DFT results

crystal & symmetry & case & theory & remark & result \\
\hline
gaseous GeCl2(OCH2CF3) & - & name: dichloro(2,2,2-trifluoroethoxo)germanium & ωB97M-V//ωB97X-D3(BJ) & not checked against measurements & AEA 3.96 eV \\
clean (110) face of GeO2 in the rutile structure & - & surface O atom (bonded to 2 Ge; level with the surface's top heavy atom; one of 6 alike) & PBEsol ΔSCF on r2SCAN+rVV10 geometries & its lab check passed, but had no case like this & O 1s BE (vs. E_vac, one-point calibration to experiment) 536.58 eV; EB(O 1s) − EB(substrate O 1s) -1.35 eV \\
diamond cubic Si & Fd-3m & Mn on Si's site, net spin 2 μB at charge +1 and 3 μB at charge 0 & HSE06 & may be a broken-symmetry spin state; from an extrapolated curve; such barriers missed their lab check, and real ones can be far lower & height of the crossing point above the initial-state minimum in the configuration coordinate diagram, electron capture at q = +1 1.73 eV; classical hole capture barrier at charge 0 from the configuration coordinate diagram 0.06 eV \\
O vacancy near the amorphous Al2O3/amorphous InGaZnO4 interface & - & a-Al2O3 side, 5.1 Å from interface 1, site with 4 Al nearest neighbors & HSE06 & one site in one model; one charge is only metastable; a nearby site is lower; a lower state of another sort isn't counted; a lower structure may be missing; this method missed its lab check & (+2/+1) charge transition level above the a-InGaZnO4 VBM 3.60 eV; CTL (+2/+1) depth below the a-InGaZnO4 CBM -0.97 eV; (+2/+1) charge transition level above the a-Al2O3 VBM 3.39 eV; CTL (+2/+1) depth below the a-Al2O3 CBM 2.05 eV; (+2/0) charge transition level above the a-InGaZnO4 VBM 3.46 eV; CTL (+2/0) depth below the a-InGaZnO4 CBM -0.84 eV \\
gas-phase addition reaction of MoO2Cl2 with Si2H6 giving Mo(SiH3O)2Cl2 & - & - & ωB97X-D3(BJ) & - & 298 K reaction entropy at 1 bar -131.6 J/(mol K); zero-point energy correction to the reaction enthalpy 9.0 kJ/mol \\
LaRh2P2 & P4/nmm, no. 129 & r²SCAN geometry & r2SCAN & - & ρ₀λ product along a (constant mean free path approximation) 15.2 ×10⁻¹⁶ Ω m²; ρλ along the c axis at constant λ 37.3 ×10⁻¹⁶ Ω m²; resistivity scaling figure of merit ρλ (constant-λ approximation, from orientation-averaged σ) 18.9 ×10⁻¹⁶ Ω m² \\
near-interface Sn_Ga with added H in a-SiO2/a-InGaZnO4 (model 2) & - & 3.9 Å deep in a-InGaZnO4, measured from interface 1 & r2SCAN & one site in one model; not checked against measurements & Eb (positive if bound) vs. interstitial H 5.0 Å into amorphous InGaZnO4, EF at the valence band maximum of amorphous InGaZnO4 0.07 eV; hydrogen binding energy with respect to interstitial H 5.0 Å into amorphous InGaZnO4 (positive = bound), Fermi level in the middle of the amorphous InGaZnO4 band gap 0.07 eV; binding energy relative to interstitial H 5.0 Å into amorphous InGaZnO4, bound positive, Fermi level at the amorphous InGaZnO4 conduction band edge 0.07 eV \\
Ba-substituted TiO2 in the brookite phase (1 Ba replacing Ti, 1 O vacancy, 16-f.u. cell) & - & lowest-energy configuration found, zero stress, space group P1 & HSE06 on r2SCAN+rVV10 geometries & not checked against measurements; the brookite cell is partly reconstructed; the brookite cell's phonons weren't tested & computed bandgap energy 4.1 eV \\